Calculated properties

SiCl₂CH₃* → SiClCH₃* + Cl* on Ni(111); harmonic transition-state theory on r2SCAN+rVV10//rev-vdW-DF2 (remark: the same calculation in rev-vdW-DF2 missed its lab check on barriers); log10(k1/s⁻¹), forward step, T = 200 °C: 11.4; log10(k1/s⁻¹), forward step, T = 300 °C: 11.6; log10(k1/s⁻¹), forward step, T = 400 °C: 11.8; log₁₀(k_−1/s⁻¹), reverse step, per site with θ = 1 for each reacting adsorbate, T = 300 °C: 6.1
the reaction Ru(acac)2(CO)2* → Ru(acac)2(CO)* + CO* on Ru(0001) precovered with 7.5 H per nm², 1.59 nm² cell, acac: acetylacetonate; harmonic transition-state theory on rev-vdW-DF2 (remark: this method missed its lab check on clean surfaces' barriers; may be too fast, as any rise to the separated fragments isn't counted); log10(k1/s⁻¹), forward step, T = 200 °C: 10.9; log10(k1/s⁻¹), forward step, T = 300 °C: 11.3; log10(k1/s⁻¹), forward step, T = 400 °C: 11.6
the reaction Mo((CH3)3CNH)(NH)* → Mo((CH3)3CNH)N* + H* on Mo/N-terminated β-Mo2N(001); harmonic transition-state theory on rev-vdW-DF2 (remark: this method missed its lab check on barriers); log10(k1/s⁻¹), forward step, T = 200 °C: 1.5; log10(k1/s⁻¹), forward step, T = 300 °C: 3.6; log10(k1/s⁻¹), forward step, T = 400 °C: 5.0; log₁₀(k_−1/s⁻¹), reverse step, per site with θ = 1 for each reacting adsorbate, T = 300 °C: 3.9
reaction Ti(cyclo[CCHCHCHCH])* → Ti* + cyclo[CCHCHCHCH]* on Si-terminated C49-TiSi2(021) (axes a < c < b); harmonic transition-state theory on optB88-vdW//rev-vdW-DF2 (remark: the same calculation in rev-vdW-DF2 missed its lab check on barriers); log10(k1/s⁻¹), forward step, T = 200 °C: -10.2; log10(k1/s⁻¹), forward step, T = 300 °C: -6.1; log10(k1/s⁻¹), forward step, T = 400 °C: -3.2; log₁₀(k_−1/s⁻¹), reverse step, per site with θ = 1 for each reacting adsorbate, T = 300 °C: 6.2
BH2N(C(CH3)(NCH(CH3)2))(CH(CH3)2)* → BHN(C(CH3)(NCH(CH3)2))(CH(CH3)2)* + H* on Co(0001); harmonic transition-state theory on r2SCAN+rVV10//rev-vdW-DF2 (remark: the same calculation in rev-vdW-DF2 missed its lab check on barriers; its magnetic state may differ from rev-vdW-DF2's); log10(k1/s⁻¹), forward step, T = 200 °C: 7.7; log10(k1/s⁻¹), forward step, T = 300 °C: 8.5; log10(k1/s⁻¹), forward step, T = 400 °C: 9.1; log₁₀(k_−1/s⁻¹), reverse step, per site with θ = 1 for each reacting adsorbate, T = 300 °C: 7.7; log10 of the reactive uptake coefficient per gas-surface collision at T = 300 °C: 0.0
surface reaction Ir(CH2CHCH2)(CO)3_ads → Ir(CH2CHCH2)(CO)2_ads + CO_ads over Ir(111); harmonic transition-state theory on rev-vdW-DF2 (remark: this method missed its lab check on barriers; a bond is so stretched that an adsorbate may be little more than its pieces; a ligand is bound by another atom than usual; it probably has a faster way to split); log10(k1/s⁻¹), forward step, T = 200 °C: 12.3; log10(k1/s⁻¹), forward step, T = 300 °C: 12.5; log10(k1/s⁻¹), forward step, T = 400 °C: 12.6
conversion of adsorbed CHCCHCHCCH and adsorbed oxygen into adsorbed CHCCHCHCC and adsorbed OH on Mo(111); harmonic transition-state theory on optB88-vdW//rev-vdW-DF2 (remark: the same calculation in rev-vdW-DF2 missed its lab check on barriers); common logarithm of the rate constant of the forward reaction in s⁻¹ per site, at 200 °C and unit coverages: -0.1; common logarithm of the rate constant of the forward reaction in s⁻¹ per site, at 300 °C and unit coverages: 2.2; common logarithm of the rate constant of the forward reaction in s⁻¹ per site, at 400 °C and unit coverages: 3.9; log₁₀(k_−1/s⁻¹), reverse step, per site with θ = 1 for each reacting adsorbate, T = 300 °C: 4.8
cleavage of iodine from surface-bound AlFI, with AlF and I both staying adsorbed, on Al3Ti(110) terminated by aluminum; harmonic transition-state theory on rev-vdW-DF2 (remark: this method missed its lab check on barriers); log10(k1/s⁻¹), forward step, T = 200 °C: 10.6; log10(k1/s⁻¹), forward step, T = 300 °C: 11.1; log10(k1/s⁻¹), forward step, T = 400 °C: 11.4; log₁₀(k_−1/s⁻¹), reverse step, per site with θ = 1 for each reacting adsorbate, T = 300 °C: 12.7
surface reaction CCHCHCO_ads → CCHCHC_ads + O_ads on single-crystal Rh(211); harmonic transition-state theory on optB88-vdW//rev-vdW-DF2 (remark: the same calculation in rev-vdW-DF2 missed its lab check on barriers); log10(k1/s⁻¹), forward step, T = 200 °C: 1.6; log10(k1/s⁻¹), forward step, T = 300 °C: 3.5; log10(k1/s⁻¹), forward step, T = 400 °C: 4.9; log₁₀(k_−1/s⁻¹), reverse step, per site with θ = 1 for each reacting adsorbate, T = 300 °C: 2.2
the reaction cyclo[CCHCHCHCH]* → CHCHCHCHC* on W(110); harmonic transition-state theory on rev-vdW-DF2 (remark: this method missed its lab check on barriers); log10(k1/s⁻¹), forward step, T = 200 °C: 9.3; log10(k1/s⁻¹), forward step, T = 300 °C: 10.0; log10(k1/s⁻¹), forward step, T = 400 °C: 10.5; log10 kb(300 °C) in s⁻¹, backward reaction: 0.5
the reaction CHCHCHCCH* → CHCHCH* + CHC* on Si-terminated NiSi2(111); harmonic transition-state theory on optB88-vdW//rev-vdW-DF2 (remark: the same calculation in rev-vdW-DF2 missed its lab check on barriers); log10(k1/s⁻¹), forward step, T = 200 °C: 1.5; log10(k1/s⁻¹), forward step, T = 300 °C: 3.7; log10(k1/s⁻¹), forward step, T = 400 °C: 5.2; log₁₀(k_−1/s⁻¹), reverse step, per site with θ = 1 for each reacting adsorbate, T = 300 °C: 8.8
the reaction CH2CNH* → CH2CN* + H* on Ni-terminated δ-Ni2Si(100) (axes b < a < c); harmonic transition-state theory on rev-vdW-DF2 (remark: this method missed its lab check on barriers); log10(k1/s⁻¹), forward step, T = 200 °C: 3.5; log10(k1/s⁻¹), forward step, T = 300 °C: 5.4; log10(k1/s⁻¹), forward step, T = 400 °C: 6.7; log₁₀(k_−1/s⁻¹), reverse step, per site with θ = 1 for each reacting adsorbate, T = 300 °C: 4.1; log10 of the reactive uptake coefficient per gas-surface collision at T = 300 °C: 0.0